Task: estimate the HSE06 result for In replacing Sc (InSc) in tetragonal ScTeZr (P4/nmm, #129) (1 in every 8 substituted).
Answer: near-Fermi-level density of states (DOS, window half-width ≈ 0.4 eV) 0.588 states/eV per atom

Q: What does vdW-DF-cx give for tetragonal Pb2SnTe4Zn (P4/mmm, #123) (remark: doubtful)?
A: The near-Fermi-level density of states (DOS, window half-width ≈ 0.4 eV) is 0.239 states/eV per atom.

Task: estimate the r²SCAN+rVV10 result for a neutral vacant C site (VC) (site 1 of 2) in monoclinic C3CoS6Ta6 (C2/m, #12) (32 atoms per supercell).
Answer: near-Fermi-level density of states (DOS, window half-width ≈ 0.4 eV) 0.366 states/eV per atom, spin polarisation near the Fermi level -5.85 %, cell spin magnetic moment 3.111 μB and largest atomic spin magnetic moment 1.775 μB

Q: What does HISS give for orthorhombic Ge11Hf20Mo (Amm2, #38)?
A: The near-Fermi-level density of states (DOS, window half-width ≈ 0.4 eV) is 0.403 states/eV per atom.